- tetragonal Fe3B (I-4), interstitial H: r²SCAN change of the cell's net moment with one H atom added 0.19 μB, net moment lost on adding one H atom -0.19 μB